Computed values

* hexagonal lanthanum oxide in P-3m1, No. 164, complex of a Zr dopant on a La site and an O vacancy, charge +2, spin 1/2, on the O site with 4 La at a mean 2.39 Å, about C3v symmetry, nucleus: La with 7 O at 2.35 to 2.79 Å, 3.72 Å from the atom with the most spin: HSE06 (remark: hardly checked against measurements for such a metal; the orbital term is left out, and may be large; the isotropic part lacks core polarization) smallest-magnitude principal value of the HFC tensor A(¹³⁹La) 33.5 MHz, intermediate-magnitude principal value of the ¹³⁹La hyperfine tensor 33.5 MHz, largest-magnitude principal value of the ¹³⁹La hyperfine tensor 43.8 MHz
* a 3-atom Sb cluster on α-cristobalite SiO2(101) with 2.4 OSiMe3 and 2.4 OH per nm², unreacted with the surface: r2SCAN+rVV10 (remark: this method missed its lab check; may include a change of the surface itself; an atom lies within the surface; the flat form isn't level) E_upright/heaped − E_flat -0.11 eV
* molecular O2 interstitial defect in amorphous GaZnO (Ga/Zn = 2/1), at a void-edge site hosting molecular O2 (S = 1) at q = 0, neither O coordinated to a metal, E_F = E_C, O2 gas reference: DD-PBE0 (remark: a learned potential made the glass; not checked against measurements, and a related check on crystals missed; without dispersion; one site in one model) ΔE_f (charge 0) 0.76 eV, ΔE_f (charge -1) -0.68 eV, ΔE_f (charge -2) -2.45 eV
* bare Ni(111), ordered monolayer of the phosphonic acid C2H7O3P (R-PO(OH)2 → RPO3H* + ½ H2, R = ethyl), 3.85 molecules per nm², 1 per cell: rev-vdW-DF2 (remark: not checked against measurements) reaction energy per molecule relative to the uncoated surface and gas-phase molecules (negative = favorable) -1.52 eV, grafting energy per unit area from the vapour onto the ungrafted surface (negative = favourable) -5.8 eV/nm², bare-substrate work function 5.37 eV